{"formula": "Mg5Zr3", "sg": "#139", "xc": "MS2", "formation energy from the elements [eV/atom]": 0.09}
{"formula": "Sn4SSe2Te", "sg": "#123", "xc": "DFT-LDA", "remark": "doubtful: it includes the strain energy of another functional's geometry", "formation energy from the elements [eV/atom]": -0.37}
{"formula": "KBrCl2", "sg": "#166", "xc": "RPA@r²SCAN", "remark": "doubtful: it includes the strain energy of another functional's geometry", "formation energy from the elements [eV/atom]": -1.19}
{"formula": "La2GeCN4F2", "sg": "#12", "xc": "DFT-LDA", "remark": "doubtful: it includes the strain energy of another functional's geometry", "formation energy from the elements [eV/atom]": -1.59}
{"formula": "Al6AsN5", "sg": "#157", "xc": "r²SCAN+rVV10", "formation energy from the elements [eV/atom]": -1.32}
{"formula": "CSi3", "sg": "P3m1", "xc": "DFT-LDA", "remark": "doubtful: it includes the strain energy of another functional's geometry", "formation energy from the elements [eV/atom]": 0.30}
{"formula": "CoPt4", "sg": "#87", "xc": "MACE-MPA-0 (machine-learned potential)", "formation energy from the elements [eV/atom]": -0.04}
{"formula": "MoSn2", "sg": "I4/mcm", "xc": "OFR2", "formation energy from the elements [eV/atom]": 0.02}
{"formula": "Ta2N", "sg": "#194", "xc": "HSE06 hybrid DFT", "formation energy from the elements [eV/atom]": -0.76, "experiment": "Ta2N (phase not stated): formation enthalpy -65 kcal/mol (298 K)"}
{"formula": "Au2PdIn", "sg": "I4/mmm", "xc": "DFT (PBEsol)", "formation energy from the elements [eV/atom]": -0.28}
{"formula": "CsLiCdO2", "sg": "#12", "xc": "HSE06 hybrid DFT", "remark": "doubtful: it includes the strain energy of another functional's geometry", "formation energy from the elements [eV/atom]": -1.30}
{"formula": "Ta5Pb", "sg": "#65", "xc": "rVV10", "formation energy from the elements [eV/atom]": 0.21}
{"formula": "Zr2MoAu", "sg": "#123", "xc": "r²SCAN+SOC", "formation energy from the elements [eV/atom]": -0.39}
{"formula": "In5N2PAs2", "sg": "Cm", "xc": "DFT (PBEsol)", "formation energy from the elements [eV/atom]": 0.01}
{"formula": "K2Li2TiS4", "sg": "C222", "xc": "r²SCAN+D3(BJ)+SOC", "formation energy from the elements [eV/atom]": -1.64}
{"formula": "CaPdNiP2", "sg": "#119", "xc": "PET-OMat-S (machine-learned potential)", "formation energy from the elements [eV/atom]": -0.82}
{"formula": "CsMgAgSe2", "sg": "#67", "xc": "PET-OMat-S (machine-learned potential)", "formation energy from the elements [eV/atom]": -0.98}
{"formula": "Mg2PbSiPAs3", "sg": "#1", "xc": "LAK", "formation energy from the elements [eV/atom]": -0.32}
{"formula": "MgGa5", "sg": "#189", "xc": "AM05", "formation energy from the elements [eV/atom]": -0.04}
{"formula": "Sr2AuSb", "sg": "#225", "xc": "r2SCAN meta-GGA", "formation energy from the elements [eV/atom]": -1.07}
{"formula": "CaBeZnTe3", "sg": "#156", "xc": "HSE06 hybrid DFT", "formation energy from the elements [eV/atom]": -0.75}
{"formula": "NbCdI4", "sg": "#12", "xc": "BEEF-vdW", "formation energy from the elements [eV/atom]": -0.53}
{"formula": "Al3BSb4", "sg": "#160", "xc": "DFT (PBEsol)", "formation energy from the elements [eV/atom]": 0.14}
{"formula": "YPd5Sn", "sg": "P4/mmm", "xc": "LDA+SOC", "remark": "doubtful: it includes the strain energy of another functional's geometry", "formation energy from the elements [eV/atom]": -0.69}